a-SiO2 on a-InGaZnO4, O atom (bonded to 1 H at 0.99 Å, 1 Ga at 1.89 Å, 1 In at 2.15 Å and 1 Zn at 2.27 Å; bonded to the added H; 1.4 Å into the amorphous InGaZnO4 from the interface) at an O vacancy with added 2 H (charge +2; 1.0 Å into the amorphous SiO2 from the interface) in a stack | PBEsol ΔSCF on HSE06 geometries (remark: atoms' shifts narrowly missed their lab check; one small model of the interface; includes a wider rearrangement of the stack) | O 1s binding energy shift with respect to the same atom without the defect: 1.89 eV | O 1s chemical shift due to initial-state effects, relative to the same atom in the defect-free system: 1.21 eV | final-state relaxation contribution to the O 1s BE shift vs. the same atom with no defect: 0.68 eV
SnCl4 adsorbed on a free monolayer of MoS2, coverage 0.72 per nm², intact | r2SCAN+rVV10 (remark: not checked against measurements) | E_ad (negative values indicate attraction to the surface): -0.42 eV
H2(a) → 2 H(a) over Ru(10-15) | harmonic transition-state theory on rev-vdW-DF2 (remark: this method missed its lab check on barriers; it probably has a faster way to split) | lg(k_fwd/s⁻¹) at 200 °C: 12.3 | lg(k_fwd/s⁻¹) at 300 °C: 12.5 | lg(k_fwd/s⁻¹) at 400 °C: 12.6 | log10 of the site-normalized backward rate constant in s⁻¹ at unit coverages, 300 °C: 7.1 | log10 γ at 300 °C, γ = reaction probability per gas-surface collision: 0.0
Ti–V pair (neutral atoms, isolated), lowest-lying state found, taken as positive with the positive pole at V | scalar-relativistic r2SCAN | dipole moment μ at an interatomic distance of 1.1 Å: 0.14 D | dipole moment μ at an interatomic distance of 1.2 Å: -0.02 D | dipole moment μ at an interatomic distance of 1.3 Å: -0.17 D | dipole moment μ at an interatomic distance of 1.4 Å: -0.82 D | dipole moment μ at an interatomic distance of 1.5 Å: -0.80 D | dipole moment μ at an interatomic distance of 1.6 Å: -0.77 D
bare W(110) substrate, ordered monolayer of the alkyne C12H5F17 (R-C≡CH → RCC* + ½ H2, R = 1H,1H,2H,2H-perfluorodecyl), 2.36 molecules/nm², 1 per cell | optB88-vdW on rev-vdW-DF2 geometries (remark: not checked against measurements; noisy by about 0.05 eV) | bare-substrate work function: 5.07 eV
NiAl (Pm-3m, cubic), substitutional Ti-Ti pair on Al sites, CsCl prototype, 108 atoms in the defect-free supercell | r²SCAN (remark: not checked against measurements; may not be converged with the k-mesh) | maximum binding energy among the configurations examined (attraction positive): 0.043 eV
H/Ge(001)-(2×1), H-covered everywhere but the reaction site, reaction AsH3(g) → AsH2* + H* (dissociative adsorption) at the two atoms of one dimer (bare Ge and bare Ge), surface supercell of 2.56 nm² | transition-state theory on r2SCAN+rVV10 (remark: this method missed its lab check on barriers) | log₁₀ of the rate of crossing the barrier from the gas, per free site, in s⁻¹, at p = 1 Torr and T = 300 °C: 3.1 | log₁₀ of the rate of crossing the barrier from the gas, per free site, in s⁻¹, at p = 1 Torr and T = 400 °C: 3.0 | log₁₀ of the rate of crossing the barrier from the gas, per free site, in s⁻¹, at p = 1 Torr and T = 500 °C: 3.0 | log10 k (s⁻¹) for barrier crossing from the adsorbed state, 300 °C: 7.5 | log10 k (s⁻¹) for barrier crossing from the adsorbed state, 400 °C: 8.3 | log10 k (s⁻¹) for barrier crossing from the adsorbed state, 500 °C: 8.8
reaction Al(CH3CH(CH2)CH3)(MeCp)* → Al(MeCp)* + CH3CH(CH2)CH3* on Al/Sc-terminated Al3Sc(111) | harmonic transition-state theory on RPBE//rev-vdW-DF2 | lg(k_fwd/s⁻¹) at 200 °C: 5.2 | lg(k_fwd/s⁻¹) at 300 °C: 6.5 | lg(k_fwd/s⁻¹) at 400 °C: 7.4 | log10 of the site-normalized backward rate constant in s⁻¹ at unit coverages, 300 °C: 3.0